Computed values

## Nb3ON2 (space group P4/mmm)
DFT-PBEsol results
mean atomic volume: 12 A^3/atom

## ordered InP0.75As0.25, film with its surfaces parallel to the (11-20) planes, ~10 Å thick ({110} of the parent cubic lattice), outermost As replaced by N
r2SCAN+D4 results
conduction band minimum below the vacuum level: 4.2 eV

## Li3HTeO4 (space group P21/m)
r2SCAN+D3(BJ) results
cell length a: 5.375 Å
b-axis lattice constant: 6.288 Å
lattice constant c: 6.516 Å

## purple plague (AuAl2) (space group Fm-3m), (311) surface, 9.1 Å film
DFT-PBEsol results
E_vac − E_F: 4.6 eV

## La2Pt3Sn (space group P63/mmc), neutral platinum antisite on the tin site, 36-atom supercell
r2SCAN+SOC results
density of states N(E) averaged over approximately E_F ± 0.4 eV: 0.665 states/eV per atom

## keutschite (AgCu2AsS4), neutral hydrogen interstitial defect, relative to the pure elements, supercell of 40 atoms
DFT (LDA) results
remark: doubtful: it includes the strain energy of another functional's geometry
formation enthalpy: 0.5 eV

## La2Pt3InGe4 (space group P-4m2), neutral germanium antisite on the platinum site (5-fold site), 30-atom supercell
DFT-r2SCAN results
density of states N(E) averaged over approximately E_F ± 0.4 eV: 0.278 states/eV per atom

## ordered Sn0.125Ge0.75Si0.125 (space group R3), neutral germanium antisite on the tin site, 32-atom supercell
DFT-r2SCAN results
average outward displacement of the defect's nearest neighbors: -0.122 Å
largest host-atom relaxation distance: 0.144 Å

## CoPt2Ge4 (space group C2/m), (010) facet, thickness t = 8.3 Å
rev-vdW-DF2 results
density of states N(E) averaged over approximately E_F ± 0.2 eV: 0.534 states/eV per atom

## BeGePAs (space group Cc), C substituting for P, 1 in 8
DFT-HSE06 results
computed maximum bandgap in the neighbourhood of the Fermi energy: 1.272 eV
computed occupied-unoccupied gap: 0.000 eV

## ordered CdSe0.2Te0.8 (space group I-4)
DFT-r2SCAN results
formation energy per atom: -0.6 eV/atom

## HfRhAl (space group Pnma), (001) facet, thickness t = 11.2 Å
r2SCAN+SOC results
remark: doubtful: it includes the strain energy of another functional's geometry
γ_surf: 2.0 J/m²

## MoCrC2 (space group P-3m1), vanadium at the chromium position (site 1 of 2), 1 out of 8
DFT-HSE06 results
ΔE_sub: -1.8 eV

## Ag3Cu (space group P-6m2), nickel at the copper position, 1 out of 9
DFT-PBEsol results
remark: doubtful
ΔE_sub: 0.2 eV

## Ca2VN3 (space group Cmc21), carbon at the nitrogen position (4-fold site), 1 out of 18
HLE17 results
total spin magnetic moment of the cell: 1.001 μ_B
largest atomic spin magnetic moment: 0.396 μ_B

## beta-Y2Si2O7, tin at the silicon position, 1 out of 6
PET-OMat-S (machine-learned potential) results
ΔE_sub: 4.9 eV

## ZrSiO4 (space group I41/amd), Ge substituting for Si, 1 in 6
SG4 results
computed maximum bandgap in the neighbourhood of the Fermi energy: 4.694 eV
computed occupied-unoccupied gap: 4.694 eV
experiment: undoped ZrSiO4 (body-centred tetragonal, I41/amd): band gap = 6.5 eV (approximate)

## TlSbSe2 (space group P1), sulfur at the selenium position (site 1 of 8), 1 out of 16
DFT-PBEsol results
ΔE_sub: -0.1 eV

## In4Al3P2As5 (space group P1), neutral phosphorus vacancy (next to 3 Al and 1 In), 28-atom supercell
r2SCAN+D3(BJ) results
computed maximum bandgap in the neighbourhood of the Fermi energy: 0.340 eV
computed occupied-unoccupied gap: 0.000 eV

## BaOsF6 (space group R-3), (11-20) facet, thickness t = 3.7 Å
HISS results
total magnetic moment per atom: 0.2 μB per atom

## WTi2VC4, (11-20) film, about 8 Å thick, with Hf for the outermost Ti
DFT-HSE06 results
E_vac − E_F: 3.7 eV

## In2Ga2AlN5 (space group I-4m2)
RS-DDH results
computed maximum bandgap in the neighbourhood of the Fermi energy: 2.058 eV
computed occupied-unoccupied gap: 2.058 eV

## Ba2Al (space group C2/m), (010) facet, thickness t = 4.5 Å
DFT-PBEsol results
density of states N(E) averaged over approximately E_F ± 0.2 eV: 1.886 states/eV per atom

## PdGeS2Se (space group C2/m), oxygen at the sulfur position (2-fold site), 1 out of 12
MACE-MPA-0 (machine-learned potential) results
remark: doubtful: it includes the strain energy of another functional's geometry
ΔE_sub: -1.4 eV

## Mg2CdZnO4 (space group P4/mmm), neutral magnesium vacancy (site 2 of 2), 32-atom supercell
DFT-HSE06 results
computed maximum bandgap in the neighbourhood of the Fermi energy: 2.409 eV
computed occupied-unoccupied gap: 0.000 eV

## Mo3Al8 (space group C2/m), Ti substituting for Mo (12-fold site), 1 in 9
DFT-PBEsol results
density of states N(E) averaged over approximately E_F ± 0.4 eV: 0.356 states/eV per atom

## wurtz-stannite MgCu2SiS4, rhenium at the copper position, 1 out of 8
TM results
remark: doubtful: it includes the strain energy of another functional's geometry
ΔE_sub: 4.7 eV

## ZrBr2I2 (space group P-1), neutral bromine vacancy, 30-atom supercell
vdW-DF2 results
total spin magnetic moment of the cell: 1 μ_B
largest atomic spin magnetic moment: 0.335 μ_B

## L21 ScPd2Al, (110) facet, thickness t = 4.5 Å
vdW-DF-cx results
remark: doubtful: it includes the strain energy of another functional's geometry
γ_surf: 1.6 J/m²

## Pt3S2Se2Te2 (space group Cm)
DFT (LDA) results
computed E_g: 0.0 eV

## NpPd2Si2 (space group I4/mmm), (100) facet, thickness t = 4.0 Å
DFT-HSE06 results
remark: not the ground state
E_vac − E_F: 4.2 eV

## TiNb4WC4 (space group P-1), hafnium at the titanium position, 1 out of 4
OFR2 results
remark: doubtful: it includes the strain energy of another functional's geometry
ΔE_sub: 0.2 eV